Simulation summary

With DFT (PBEsol), we obtain for La(Y) (14-fold site) in InPd₄Y₅ in P4/mmm (site fraction 1/20) an energy of substitution of 0.4 eV. With rVV10, we obtain for Bi(Hg) in Hg₂CdS₃ in C2 (site fraction 1/8) an energy of substitution of 0.4 eV. Calculations on H(O) (site 3 of 3) in beta-selenium dioxide in Pmc2₁ (site fraction 1/16) with rVV10 yield an energy of substitution of 2.3 eV. With DFT (PBEsol), we obtain for Al(As) in ZnY₈As₃Te₄ in R3̄m (site fraction 1/6) an energy of substitution of 3.3 eV. With DFT (r2SCAN), we obtain for Cd(Si) in silicon-I (site fraction 1/54) (remark: doubtful) an energy of substitution of 2.3 eV. Calculations on Ge(In) (site 2 of 2) in In₃Ca₉O₂ in P3̄m1 (site fraction 1/6) with MS1 (remark: doubtful: it includes the strain energy of another functional's geometry) yield an energy of substitution of -0.3 eV. With DFT (PBEsol), we obtain for Zn(Si) (9-fold site) in Rh₃ScSi₇ in R3̄c (site fraction 1/28) an energy of substitution of 0.5 eV. Calculations on Au substituting for Mg in MgLaCuGa2 in I-4m2 (1 in 5) with DFT (PBEsol) yield an energy of substitution of -0.8 eV. With DFT-LDA, we obtain for S(Se) in Ti₃NSe in Cmcm (site fraction 1/6) (remark: doubtful: it includes the strain energy of another functional's geometry) an energy of substitution of -1.0 eV. Calculations on In substituting for Pd in SrPdAgGe2 in I-4m2 (1 in 5) with optB86b-vdW (remark: doubtful: it includes the strain energy of another functional's geometry) yield an energy of substitution of 0.6 eV. Calculations on Ga(As) in IrHf₄As in P4/mcc (site fraction 1/4) with PET-OMAD-S (machine-learned potential) yield an energy of substitution of 0.6 eV. Calculations on I(Te) in Hg₃Te₂Cl₂ in I2₁3 (site fraction 1/8) with MACE-MPA-0 (machine-learned potential) yield an energy of substitution of 0.3 eV. With PET-OMat-S (machine-learned potential), we obtain for Te(Sb) (site 1 of 3) in AlGa₄Sb₅ in I4̄m2 (site fraction 1/15) an energy of substitution of -0.1 eV. Calculations on Mo(W) in V₂WTaC₄ in P2/m (site fraction 1/4) with OFR2 (remark: doubtful: it includes the strain energy of another functional's geometry) yield an energy of substitution of -0.3 eV. With vdW-DF3-opt2, we obtain for Zr(La) in LaMg₄Ba₃ in P4/mmm (site fraction 1/4) an energy of substitution of 0.9 eV. Calculations on Hf substituting for Ti (site 2 of 2) in TiSiC2 in R3m (1 in 8) with DFT (r2SCAN) yield an energy of substitution of 0.1 eV.